At the DFT-PBE level, Zn2CdPr2 (Immm, orthorhombic) shows an enthalpy of formation of -0.28 eV per atom.